r2SCAN+rVV10//rev-vdW-DF2 predicts that the reaction NiCp(NO)* → Ni(Cp)* + NO* on Al/Ni-terminated NiAl(110) precovered with 22.4 Ni per nm² (surface cell area 0.94 nm²) (remark: the same calculation in rev-vdW-DF2 missed its lab check on clean surfaces' barriers; the surface itself rearranges; may include the slab's own magnetism; the layer rearranges into a higher form than its reference, and a lower one may exist; it binds differently on the clean surface) has a transition-state energy relative to that on the clean surface, both referenced to the gas phase of -1.53 eV.
transition-state theory on rev-vdW-DF2 with r2SCAN+rVV10's prefactor gives a single Fe adatom on fully H-passivated 4H-SiC(0001), one H on every outermost Si atom (remark: the same calculation in r2SCAN+rVV10 missed its lab check on barriers) a single-path hopping rate in the most favourable direction at 25 °C of 2.9 s⁻¹, a single-path hopping rate in the most favourable direction at 100 °C of 910 s⁻¹, a single-path hopping rate in the most favourable direction at 250 °C of 650000 s⁻¹ and a single-path hopping rate in the most favourable direction at 400 °C of 2.5e+07 s⁻¹.
RPBE//r2SCAN+rVV10 predicts that the reaction LaCl3(CO)* + 3 H* (on O) → La vacancy holding 3 H + LaCl3(CO)(g) at a top La atom (originally bonded to 6 O) on bare hexagonal La2O3(0001) (1.20 nm² cell) (remark: not checked against measurements; a state may be metastable) has an E_des(etch product) of 1.99 eV.
HSE06 gives an As vacancy with added S near the interface of Al2O3 on As-terminated In0.5Ga0.5As(001) (1.1 Å into the In0.5Ga0.5As from interface 1, the upper As-terminated (001) face of In0.5Ga0.5As against Al2O3) (remark: one site in one model; includes a wider rearrangement of the stack; its depth differs with its charge; not checked against measurements) a dissociation energy for release of a free S atom, defect charge q = -1 in both initial and final states of 4.97 eV.
r2SCAN predicts that a Zn atom (bonded to 4 O; 2.00 Å from the defect) at an O vacancy (charge +2; the missing O was bonded to 4 Zn; nearest metals Zn at 2.0 Å, Zn at 2.1 Å, Zn at 2.1 Å, Zn at 2.3 Å and Ga at 3.3 Å) in a-In–Ga–Zn–O with cation ratio In:Ga:Zn = 5:1:6 (remark: not checked against measurements; a learned potential made the glass; without the cell's charged background, about 0.2 eV higher per unit of positive charge; with the core hole its sign may differ) has an initial-state Zn 1s core-level binding energy shift relative to the Zn average in the defect-free film of 0.48 eV and an initial-state ΔBE(Zn 1s) vs. the same atom without the defect of 0.65 eV.
rev-vdW-DF2 predicts that an ordered monolayer of the phosphonic acid C10H6F17O3P (R-PO(OH)2 → RPO3H* + H*, R = 1H,1H,2H,2H-perfluorodecyl, H* on a surface anion) on bare GaN(10-10) (remark: this kind of calculation missed its lab check; at one density or more, protons moved, so the layer isn't quite the equation's product) has a grafting density giving the lowest per-molecule energy (of 2.03, 2.43 and 3.04) of 3.04 molecules/nm².
PW6B95-D3(BJ)//ωB97X-D3(BJ) predicts that the gas-phase reaction WOCl4 + PH3 → WO(PH2)Cl3 + HCl (remark: the same calculation in ωB97M-V missed its lab check on transition metals' reaction enthalpies) has a heat of reaction ΔH at 298 K of 55.2 kJ/mol.
PBEsol predicts that the (7 5 -1) facet of Ir (space group Fm-3m, no. 225) (non-reconstructed, misoriented from the (110) plane) (remark: not checked against measurements) has an electron work function of 5.07 eV.
HSE06 on r2SCAN+rVV10 geometries predicts that a single HfS2 sheet placed on a single polar sheet of CuBiP2S6 (√3×√3 on 1×1, 30° twist, polar layer lattice-matched by strain, its polarization P directed away from HfS2, contact at its Cu-free surface) (remark: not checked against measurements) has a valence band discontinuity (E_v of HfS2 minus E_v of the polar layer) of -0.242 eV, a HfS2 VB edge position relative to E_vac below the polar layer of -6.724 eV, a CBO (HfS2 CBM minus polar-layer CBM) of -1.075 eV and an E_CBM(HfS2) − E_vac(below the polar layer) of -4.628 eV.
RPBE ΔSCF on r2SCAN+rVV10 geometries predicts that a C atom (bonded to 2 H, N and C) of intact adsorbed HNEtMe on bare Ru(0001) slab (0.99 nm⁻² coverage) (remark: its lab check passed, but had no case like this) has a C 1s core-level binding energy (CLBE, Fermi-level reference, aligned to one measured peak) of 285.72 eV.
optB88-vdW//rev-vdW-DF2 predicts that the reaction AlH(dmap)* → AlH* + dmap* on Al-terminated Ni2Al3(10-11) (dmap: 1-dimethylamino-2-propoxide) (remark: this method puts whole depositions too far uphill) has a reaction energy with each species adsorbed separately of -0.19 eV.
ωB97M-V/SMD//B3LYP-D4 gives the aqueous cleavage of the Si-O bond of Si(OH)3-OGe(OH)3 (a cluster model of SiGe's oxide) by HF with H3PO4 (3 further explicit waters, etchant at 1 mol/L, its parts already together, associative path) (remark: this method missed its lab check) a reactant-complex free energy at 25 °C, referenced to the free reactants of 19.0 kJ/mol, a ΔG_TS1 referenced to the separate reactants (Si–F bond making and H transfer, T = 25 °C) of 59.5 kJ/mol, a ΔG for forming the first intermediate, an adduct, from the separate reactants at 25 °C of 30.5 kJ/mol, a relative Gibbs energy of TS2 (hydrogen transfer, 25 °C, separated reactants as zero) of 31.7 kJ/mol, a relative free energy at 25 °C of the adduct formed as the second intermediate, with the sum of the isolated reactants set to zero of 18.5 kJ/mol and a Gibbs energy ΔG of the Si–O bond-breaking transition state TS3 at 25 °C referenced to infinitely separated reactants of 23.8 kJ/mol.